DFT results

According to r²SCAN+rVV10 with HSE06 band edges, ML PtSe<sub>2</sub> contacted by AuIn<sub>2</sub>(111) (remark: this method failed a lab check: a barrier's change between two contacts, against spectra) has a Φ<sub>Bn</sub> of 0.788 eV and a Φ<sub>Bp</sub> of 0.953 eV.
At the r²SCAN+rVV10 with HSE06 band edges level, the PtSe<sub>2</sub>(0001)/SiO<sub>2</sub>(101) [P4<sub>1</sub>2<sub>1</sub>2] contact (remark: this method failed a lab check: a barrier's change between two metals on one substrate) shows a Φ<sub>Bn</sub> of 3.30 eV and a Φ<sub>Bp</sub> of 4.25 eV.